Simulation summary

HSE06 on r²SCAN geometries gives a Ga atom (bonded to 5 O at 1.85 to 2.05 Å) in non-crystalline Ga-Zn oxide of metal composition Ga:Zn = 1:1 (pristine, quenched model 8) (remark: such values missed their lab check; a learned potential made the glass) a ⁷¹Ga C_Q of 9.8 MHz.

HSE06 on r²SCAN geometries gives a Zn atom (bonded to 4 O; 3.98 Å from the defect) at an O vacancy (charge +2; the missing O was bonded to 1 Ga and 2 Zn; nearest metals Zn at 2.4 Å, Ga at 2.4 Å, Zn at 3.0 Å, Zn at 3.2 Å and Zn at 3.5 Å) in amorphous Ga-Zn oxide (Ga:Zn = 1:2) (remark: such values missed their lab check; a learned potential made the glass) a C_Q(⁶⁷Zn) of 28.6 MHz.